Computed values

Ag3InF6 (R-3c) was studied in r2SCAN (remark: has imaginary modes), where its min. phonon freq. (imag. as negative) equals -18 cm⁻¹ and its ω_max equals 481 cm⁻¹.
delafossite CuPrO2 was studied in r2SCAN (remark: has imaginary modes), where its min. phonon freq. (imag. as negative) equals -11 cm⁻¹, its ω_max equals 720 cm⁻¹ and its maximum longitudinal phonon frequency at the Gamma point equals 708 cm⁻¹.
Within r2SCAN+U, cubic potassium iron fluoride K3FeF6 (Fm-3m) (remark: has imaginary modes) is found to have a min. phonon freq. (imag. as negative) of -97 cm⁻¹, an ω_max of 563 cm⁻¹ and a maximum longitudinal phonon frequency at the Gamma point of 563 cm⁻¹.
Within r2SCAN, tetragonal Ruddlesden-Popper Hf2Sr3O7 (remark: has imaginary modes) is found to have a min. phonon freq. (imag. as negative) of -137 cm⁻¹, an ω_max of 863 cm⁻¹ and a maximum longitudinal phonon frequency at the Gamma point of 752 cm⁻¹.
trigonal barium strontium niobium oxide Ba3SrNb2O9 (P-3m1) was studied in r2SCAN (remark: has imaginary modes), where its min. phonon freq. (imag. as negative) equals -103 cm⁻¹ and its ω_max equals 835 cm⁻¹.
rhombohedral platinum sulfide PtS2 (R-3m) was studied in r2SCAN+rVV10 (remark: has imaginary modes), where its min. phonon freq. (imag. as negative) equals -16 cm⁻¹ and its ω_max equals 364 cm⁻¹.
Within r2SCAN, trigonal barium europium tantalum oxide Ba3EuTa2O9 (P-3m1) (remark: has imaginary modes) is found to have a min. phonon freq. (imag. as negative) of -87 cm⁻¹.
Within r2SCAN, trigonal Cr2K2HAsO10 (P3221) (remark: has imaginary modes) is found to have a min. phonon freq. (imag. as negative) of -845 cm⁻¹ and an ω_max of 1424 cm⁻¹.
Within r2SCAN+U, Ta3VO8 (Cm) (remark: has imaginary modes) is found to have a min. phonon freq. (imag. as negative) of -183 cm⁻¹.
Within r2SCAN+U, Rb2Co2O3 (Pnma) (remark: has imaginary modes) is found to have a min. phonon freq. (imag. as negative) of -151 cm⁻¹, an ω_max of 763 cm⁻¹ and a maximum longitudinal phonon frequency at the Gamma point of 763 cm⁻¹.
Within r2SCAN, orthorhombic SrRbPO4 (Pnma) (remark: has imaginary modes) is found to have a min. phonon freq. (imag. as negative) of -53 cm⁻¹, an ω_max of 1092 cm⁻¹ and a maximum longitudinal phonon frequency at the Gamma point of 1092 cm⁻¹.
trigonal SbS (P-3m1) was studied in r2SCAN+rVV10 (remark: has imaginary modes), where its min. phonon freq. (imag. as negative) equals -75 cm⁻¹.
rhombohedral gallium sulfide Ga2S3 (R-3m) was studied in r2SCAN+rVV10 (remark: has imaginary modes), where its min. phonon freq. (imag. as negative) equals -175 cm⁻¹, its ω_max equals 360 cm⁻¹ and its maximum longitudinal phonon frequency at the Gamma point equals 351 cm⁻¹. In the lab, Ga2S3 (γ, F-43m) shows a zone-centre LO phonon of 10.8 THz, or 360 cm⁻¹ (298 K, infrared reflectivity).
LaTaON2 (Fmmm) was studied in r2SCAN (remark: has imaginary modes), where its min. phonon freq. (imag. as negative) equals -206 cm⁻¹ and its ω_max equals 920 cm⁻¹.
Within r2SCAN, orthorhombic magnesium manganese nitride Mg3MnN3 (Cmcm) (remark: has imaginary modes) is found to have a min. phonon freq. (imag. as negative) of -46 cm⁻¹, an ω_max of 880 cm⁻¹ and a maximum longitudinal phonon frequency at the Gamma point of 868 cm⁻¹.
Within r2SCAN+U, cubic strontium iron tantalum oxide Sr2FeTaO6 (Fm-3m) (remark: has imaginary modes) is found to have a min. phonon freq. (imag. as negative) of -121 cm⁻¹ and an ω_max of 865 cm⁻¹.
Within r2SCAN, rhombohedral Al2SnO7B2 (R32) (remark: has imaginary modes) is found to have a min. phonon freq. (imag. as negative) of -32 cm⁻¹, an ω_max of 1385 cm⁻¹ and a maximum longitudinal phonon frequency at the Gamma point of 1385 cm⁻¹.
trigonal barium uranium zirconium oxide Ba3UZr2O9 (P-3m1) was studied in r2SCAN+U (remark: has imaginary modes), where its min. phonon freq. (imag. as negative) equals -108 cm⁻¹, its ω_max equals 785 cm⁻¹ and its maximum longitudinal phonon frequency at the Gamma point equals 766 cm⁻¹.
HfTiO4 (I41md) was studied in r2SCAN (remark: has imaginary modes), where its min. phonon freq. (imag. as negative) equals -54 cm⁻¹ and its ω_max equals 813 cm⁻¹.
orthorhombic indium chloride InCl (Cmcm) was studied in r2SCAN+rVV10 (remark: has imaginary modes), where its min. phonon freq. (imag. as negative) equals -32 cm⁻¹, its ω_max equals 205 cm⁻¹ and its maximum longitudinal phonon frequency at the Gamma point equals 205 cm⁻¹.
Within r2SCAN+U, cubic TiFeLaSrO6 (F-43m) (remark: has imaginary modes) is found to have a min. phonon freq. (imag. as negative) of -185 cm⁻¹ and an ω_max of 820 cm⁻¹.
Within r2SCAN+U, MnTiF6 (Fm-3m) (remark: has imaginary modes) is found to have a min. phonon freq. (imag. as negative) of -34 cm⁻¹, an ω_max of 706 cm⁻¹ and a maximum longitudinal phonon frequency at the Gamma point of 703 cm⁻¹.
SnNbF6 (C2/m) was studied in r2SCAN (remark: has imaginary modes), where its min. phonon freq. (imag. as negative) equals -257 cm⁻¹, its ω_max equals 616 cm⁻¹ and its maximum longitudinal phonon frequency at the Gamma point equals 609 cm⁻¹.
Within r2SCAN, hexagonal YH3 (P-3c1) (remark: has imaginary modes) is found to have a min. phonon freq. (imag. as negative) of -183 cm⁻¹.
Within r2SCAN, trigonal strontium silver iridium fluoride SrAgIrF6 (P-31c) (remark: has imaginary modes) is found to have a min. phonon freq. (imag. as negative) of -48 cm⁻¹, an ω_max of 542 cm⁻¹ and a maximum longitudinal phonon frequency at the Gamma point of 542 cm⁻¹.
Within r2SCAN, tetragonal titanium niobium nitride TiNbN2 (P4/mmm) (remark: has imaginary modes) is found to have a min. phonon freq. (imag. as negative) of -160 cm⁻¹ and an ω_max of 623 cm⁻¹.
MnWO3F2 (Cmcm) was studied in r2SCAN+U (remark: has imaginary modes), where its min. phonon freq. (imag. as negative) equals -44 cm⁻¹, its ω_max equals 1026 cm⁻¹ and its maximum longitudinal phonon frequency at the Gamma point equals 1026 cm⁻¹.
Within r2SCAN+rVV10, rhombohedral Lu7Cs2CCl18 (R-3) (remark: has imaginary modes) is found to have a min. phonon freq. (imag. as negative) of -79 cm⁻¹.
tetragonal In2Te2Se (I41md) was studied in r2SCAN+rVV10 (remark: has imaginary modes), where its min. phonon freq. (imag. as negative) equals -10 cm⁻¹, its ω_max equals 236 cm⁻¹ and its maximum longitudinal phonon frequency at the Gamma point equals 234 cm⁻¹.
Within r2SCAN, tetragonal strontium yttrium tantalum oxide Sr2YTaO6 (I4/m) (remark: has imaginary modes) is found to have a min. phonon freq. (imag. as negative) of -93 cm⁻¹ and an ω_max of 824 cm⁻¹.
hexagonal PrP3O9·3H2O (P-6) was studied in r2SCAN (remark: has imaginary modes), where its min. phonon freq. (imag. as negative) equals -44 cm⁻¹, its ω_max equals 3748 cm⁻¹ and its maximum longitudinal phonon frequency at the Gamma point equals 3748 cm⁻¹.
rhombohedral mercury rhodium fluoride HgRhF6 (R-3) was studied in r2SCAN (remark: has imaginary modes), where its min. phonon freq. (imag. as negative) equals -19 cm⁻¹, its ω_max equals 639 cm⁻¹ and its maximum longitudinal phonon frequency at the Gamma point equals 635 cm⁻¹.